Calculated properties

r2SCAN meta-GGA predicts that a (010)-oriented slab of Zn₂AuPd₆ (~11 Å thick ({001} of the parent tetragonal lattice)) (remark: doubtful) has a DOS within ~0.2 eV of EF of 0.524 states/eV per atom.

r2SCAN+D4 gives the (001) surface of Al (P4132) (10.4 Å film) a DOS within ~0.2 eV of EF of 0.406 states/eV per atom.

r2SCAN+D3(BJ) gives Sn₂ZnPdSr(100) (P4/nmm) (d_slab = 4.5 Å) a DOS within ~0.2 eV of EF of 0.501 states/eV per atom.

HSE06 hybrid DFT predicts that Rb₃O₄F (I4/mmm) has a DOS within ~0.2 eV of EF of 1.110 states/eV per atom.

GGA-PBEsol gives dicalcium cuprate(100) (Immm) (d_slab = 9.7 Å) a DOS within ~0.2 eV of EF of 0.211 states/eV per atom.

r2SCAN meta-GGA predicts that Zn₅AgPt₄(101) (P4/mmm) (d_slab = 8.4 Å) has a DOS within ~0.2 eV of EF of 0.306 states/eV per atom.

BLYP predicts that AlAuCaSr(010) (Amm2) (d_slab = 6.5 Å) (remark: doubtful) has a DOS within ~0.2 eV of EF of 0.926 states/eV per atom.

TM predicts that IrNi (I41/amd) has a DOS within ~0.2 eV of EF of 1.111 states/eV per atom and a Fermi velocity averaged over the Fermi surface of 3.392 10⁵ m/s.

GGA-PBEsol predicts that NiCa₆Sb₂(10-10) (P-62m) (d_slab = 21.4 Å) has a DOS within ~0.2 eV of EF of 0.613 states/eV per atom.

r2SCAN meta-GGA gives a (100)-oriented slab of Zn₄Pt₂Ba (roughly 8 angstroms thick, using the ordered phase's crystallographic axes, outermost zinc atoms replaced by cadmium) a DOS within ~0.2 eV of EF of 0.330 states/eV per atom.

GGA-PBEsol predicts that Os₂B₃(10-10) (P6₃/mmc) (d_slab = 10.1 Å) has a DOS within ~0.2 eV of EF of 0.268 states/eV per atom.

TM predicts that DyNiIn2 (Cmcm) has a DOS within ~0.2 eV of EF of 1.189 states/eV per atom, a spin polarization P close to the Fermi level of -58.08 % and a maximum local spin moment of 4.549 μB.

HSE06 hybrid DFT gives NiPt₂Co(11-20) (R-3m) (d_slab = 12.0 Å) a DOS within ~0.2 eV of EF of 0.250 states/eV per atom, a spin polarization P close to the Fermi level of -13.36 % and a maximum local spin moment of 2.460 μB.

r2SCAN meta-GGA predicts that PdRh₂Ru (P4/mmm) has a DOS within ~0.2 eV of EF of 1.115 states/eV per atom and a Fermi velocity averaged over the Fermi surface of 4.551 10⁵ m/s.

GGA-PBEsol predicts that W₅Ta(110) (C2/m) (d_slab = 12.0 Å) has a DOS within ~0.2 eV of EF of 0.646 states/eV per atom.

r2SCAN meta-GGA gives a (110)-oriented slab of PtIrGe₄ (~8 Å thick, outermost Ir replaced by Ru) a DOS within ~0.2 eV of EF of 0.494 states/eV per atom.

HSE12s predicts that In₂RuMg(110) (Cmcm) (d_slab = 9.7 Å) has a DOS within ~0.2 eV of EF of 0.507 states/eV per atom.

vdW-DF-cx gives the (10-10) surface of La6IrSn2 (P-62m) (22.0 Å film) a DOS within ~0.2 eV of EF of 1.091 states/eV per atom.

GGA-PBEsol predicts that Zn₅Ir₄ (I4/mmm) has a DOS within ~0.2 eV of EF of 0.610 states/eV per atom, a GH of 73.64 GPa, a Young's modulus (Voigt–Reuss–Hill average) of 197.3 GPa, an elastic stiffness coefficient c11 of 341.8 GPa, an elastic stiffness coefficient c12 of 114.2 GPa and an elastic stiffness coefficient c13 of 156.2 GPa.

r2SCAN+SOC predicts that GaNbZr(100) (I4/mmm) (d_slab = 9.6 Å) has a DOS within ~0.2 eV of EF of 0.986 states/eV per atom.

r2SCAN meta-GGA predicts that a (0001)-oriented slab of PdRh (thickness ≈ 9 Å, indexed as {0001} in the underlying hexagonal cell, Li substituted for the outermost Pd) has a DOS within ~0.2 eV of EF of 0.977 states/eV per atom.

GGA-PBEsol gives a (101)-oriented surface of khatyrkite (CuAl₂) (d_slab = 3.8 Å) a DOS within ~0.2 eV of EF of 0.548 states/eV per atom.

r2SCAN meta-GGA predicts that Y₃PSb₂(110) (I4/mmm) (d_slab = 11.9 Å) has a DOS within ~0.2 eV of EF of 0.078 states/eV per atom.

SOGGA predicts that Al₄Ni (I4/mmm) has a DOS within ~0.2 eV of EF of 0.335 states/eV per atom.

r2SCAN+SOC gives the (010) surface of Ti4In (Immm) (7.8 Å film) a DOS within ~0.2 eV of EF of 1.680 states/eV per atom.

r2SCAN meta-GGA predicts that AlTaZrC(10-10) (P6₃mc) (d_slab = 10.9 Å) has a DOS within ~0.2 eV of EF of 0.569 states/eV per atom.

HSE06 hybrid DFT predicts that Sn₃In₈(100) (C2/m) (d_slab = 5.1 Å) has a DOS within ~0.2 eV of EF of 0.468 states/eV per atom.

HSEsol gives the (101) surface of Co3Si (I4/mcm) (4.0 Å film) a DOS within ~0.2 eV of EF of 0.352 states/eV per atom, a spin polarization P close to the Fermi level of -12.79 % and a maximum local spin moment of 2.066 μB.

r2SCAN+rVV10 predicts that alpha-MoB2 (P6/mmm) has a DOS within ~0.2 eV of EF of 0.478 states/eV per atom and a Fermi velocity averaged over the Fermi surface of 6.663 10⁵ m/s.

optB88-vdW gives RuTi₃ (Immm) a DOS within ~0.2 eV of EF of 1.123 states/eV per atom and a Fermi velocity averaged over the Fermi surface of 2.657 10⁵ m/s.

HSE12s gives FeCrSb₄(110) (P2/m) (d_slab = 11.1 Å) a DOS within ~0.2 eV of EF of 0.194 states/eV per atom, a spin polarization P close to the Fermi level of 66.43 % and a maximum local spin moment of 3.913 μB.

DFT-LDA gives a (110)-oriented slab of Cr₃W (~8 Å thick, outermost Cr replaced by Fe) a DOS within ~0.2 eV of EF of 1.260 states/eV per atom, a spin polarization P close to the Fermi level of 0.59 % and a maximum local spin moment of 2.468 μB.